According to HSE06 on r2SCAN geometries, an In atom (bonded to 5 O; 3.68 Å from the defect) at an O vacancy (charge +2; the missing O was bonded to 2 Ga and 1 Zn; nearest metals Ga at 1.9 Å, Zn at 2.1 Å, Ga at 2.6 Å, Ga at 3.4 Å and Ga at 3.4 Å) in a-InGaZnO (In:Ga:Zn = 1:4:1) (remark: such values missed their lab check, which had only other elements; a learned potential made the glass; includes a lasting rearrangement of the glass) has a quadrupole coupling C_Q of ¹¹⁵In of -75 MHz.

According to r2SCAN ΔSCF on r2SCAN+rVV10 geometries, a Hf atom (bonded to 4 I, and to 2 O of the surface) of intact adsorbed HfI4 on monoclinic ZrO2(-111) hydroxylated to 4.5 bridged OH groups/nm² (coverage = 0.75/nm2) (remark: its lab check passed, but had no case like this; its calibration, in a metal, may not carry over; a bond of the surface opens; less sure for a transition metal in a compound) has a core-level Hf 4f7/2 binding energy (from the vacuum level of the adsorbate-free surface, calibrated to one measured line) of 21.32 eV.

According to harmonic transition-state theory on RPBE//rev-vdW-DF2, the bond-breaking step CH3CH2OH* → CH2CH2OH* + H* on chlorine-precovered iridium (111), 7.8 Cl nm⁻² (slab area 1.03 × 10⁻¹⁴ cm² per cell) (remark: the barrier may be too high, as the path starts above the reactants' lowest state; the search may have missed a lower arrangement of the layer) has a log10 of the reaction probability per collision from the gas (300 °C, if the layer doesn't block it) of -25.8.

According to LDA + Kubo-Greenwood on PBEsol geometries, Ta randomly substituted for Ti in cubic TiN (Fm-3m, #225) (concentration 24% on the titanium sublattice, 12.0 per 100 sites overall, frozen ions, orientationally averaged) (remark: spin-orbit coupling, which is left out, could raise it) has a residual resistivity of 3.6 μΩ cm and a residual resistivity per defect concentration of 0.30 μΩ cm per % of sites.

At the r2SCAN level, a Ga atom (bonded to 4 O; 3.96 Å from the defect) at an O vacancy (charge 0; the missing O was bonded to 2 Ga and 1 Zn; nearest metals Ga at 1.5 Å, Ga at 1.7 Å, Zn at 2.5 Å, Ga at 3.5 Å and Ga at 3.8 Å) in a-Ga-Zn-O (cation ratio Ga:Zn = 1:1) (remark: such values missed their lab check; a learned potential made the glass) shows a quadrupole coupling C_Q of ⁷¹Ga of -16.9 MHz and a field-gradient asymmetry η of 0.81.

According to DD-r2SCAN, the (Se_{Si}–Sb_{Si}) defect complex in Si (lowest-energy configuration for each charge state) (remark: the pair may not be bound) has a lowest principal value of the elastic dipole (positive if it expands the crystal) (charge +2, Fermi level at the valence band top) of 8.9 eV, a middle principal value of the elastic dipole (positive if it expands the crystal) (charge +2, Fermi level at the valence band top) of 8.9 eV and a highest principal value of the elastic dipole (positive if it expands the crystal) (charge +2, Fermi level at the valence band top) of 16.1 eV.

At the optB88-vdW on rev-vdW-DF2 geometries level, an ordered monolayer of the thiol C8H18S (R-SH → RS* + ½ H2, R = octyl) on clean (110) facet of NiAl (surface density 3.46 molecules per nm², 2 in each cell) (remark: not checked against measurements) shows a reaction energy per molecule (from the uncoated surface and the gas, negative if favourable) of -2.02 eV.

At the rev-vdW-DF2 level, the surface reaction CH2* ⟶ CH* + H* over Si-terminated MnP-type RhSi (011) (b < a < c) bearing 12.6 Si per nm² of precoverage (slab area 1.58 × 10⁻¹⁴ cm² per cell) (remark: the search may have missed a lower arrangement of the layer) shows a C-H distance in the transition state (breaking bond) of 1.74 Å, a magnitude of the transition state's imaginary frequency (rigid slab) of 749 cm-1, a net Bader charge on the adsorbate in the transition state of -1.96 e and a zero-point correction to the forward barrier of -0.17 eV.

According to r2SCAN+rVV10, a free-standing (-111) film of 6 cation layers cut from monoclinic (P21/c) ZrO2 (bare, doped with 2 In for Zr and 1 O vacancy per 44 Å² cell, dopants in the outermost cation layer) (remark: this method missed its lab check) has a segregation energy from the film's middle (negative if favorable) of -0.864 eV per In.

At the rev-vdW-DF2 level, MoCpN(CO) adsorbed on Mo(110) precovered with 10.7 O per nm² (1.12 nm² cell) (remark: the layer rearranges into a higher form than its reference, and a lower one may exist; the layer has a lower arrangement that the search missed) shows a shortest bond from adsorbate Mo to surface Mo of 2.77 Å, a shortest bond from adsorbate C to surface Mo of 2.23 Å, a shortest bond from adsorbate O to surface Mo of 2.18 Å, a shortest bond from adsorbate N to surface Mo of 1.96 Å, a longest Mo-C bond length within the adsorbate of 2.36 Å and a longest C-C bond length within the adsorbate of 1.43 Å.

According to PBEsol on rescaled r2SCAN geometries, a free-standing 1.02 nm diameter [10-10] nanowire of Ti (P63/mmc) (24 atoms per repeat) (remark: not checked against measurements) has an excess energy over the bulk crystal (0 K) of 0.936 eV/atom and an excess energy per nominal surface area (0 K) of 2.26 J/m².

According to r2SCAN, the (Mg_{Si}–B_{Si}) defect complex in 4H-SiC (4H polytype, charge 0, C1 symmetry, local vibrational mode: the 2nd highest of 3, in a phonon gap) (remark: its lab check passed, but had no case like this; the ground state's spin is unsure) has a harmonic wavenumber of 674 cm-1 and a harmonic wavenumber (¹⁰B in place of ¹¹B at the defect's B) of 680 cm-1.

According to HSE06 on r2SCAN geometries, a Ga atom (bonded to 5 O; 2.97 Å from the defect) at an O vacancy with one H 6.0 Å away (charge -1; as H on metal; the missing O was bonded to 1 In and 2 Ga; the metals nearest to the vacant site are In at 2.0 Å, Zn at 2.3 Å, Ga at 2.5 Å, Ga at 3.0 Å and In at 3.1 Å) in amorphous In-Ga-Zn oxide (In:Ga:Zn = 2:3:1) (remark: such values missed their lab check; a learned potential made the glass; it may ionize in a larger cell; metals trap two of the electrons, and in HSE06 such forms are almost never as stable as charge +1) has a quadrupole coupling C_Q of ⁷¹Ga of 11.6 MHz.

At the r2SCAN ΔSCF on r2SCAN+rVV10 geometries level, a surface O atom (bonded to Cu, and to C and Zn of the adsorbate; 1.1 Å above the adsorbate-free surface's top heavy atom) beside reacted ZnEt2 (split into C2H5Zn (on Cu and O) and C2H5O (with O from the slab, with no bond to the surface)) on bare (111) face of Cu2O (coverage = 0.81/nm2) (remark: its lab check passed, but had no case like this; another termination may be more stable; the surface is metastable, as it has a lower form; includes a rearrangement of the slab; other products may be lower) shows a core-level O 1s binding energy (from the vacuum level of the adsorbate-free surface, calibrated to one measured line) of 536.62 eV, a core-level O 1s binding-energy shift (relative to the substrate's own line) of 0.89 eV, an initial-state part of the O 1s shift (relative to the substrate's own line) of -0.18 eV and a final-state (screening) part of the O 1s shift (relative to the substrate's own line) of 1.07 eV.

According to HSE06 on r2SCAN geometries, an H atom (of a hydroxyl; nearest O at 0.982 and 1.79 Å; its O has Zn at 1.97 Å (which has 4 O), Zn at 2.00 Å (4 O), Zn at 2.38 Å (4 O)) at interstitial H (charge +1; as a hydroxyl; nearest metals Zn at 2.3 Å, Zn at 2.4 Å, Ga at 2.8 Å, Zn at 3.1 Å and Ga at 3.2 Å) in a-InGaZnO (In:Ga:Zn = 1:1:2) (remark: such values missed their lab check, which had only other elements; a learned potential made the glass) has a quadrupole coupling C_Q of ²H of 0.247 MHz and a field-gradient asymmetry η of 0.11.

According to r2SCAN+rVV10, the band of the Ru-C stretch of C bonded to O and Ru (one mode per cell) at the reacting site after the step Ru(dmbd)(CO)3 → Ru(dmbd)(CO)2* + CO (dmbd = 2,3-dimethylbutadiene) on hydroxylated (0001) surface of α-Al2O3 at a bridging OH coverage of 15.3 nm⁻² (computational cell 1.4 nm² in area) (remark: the product may have lower forms; less sure, as it couples to atoms that were held) has a share of the named motion in the band of 39 %.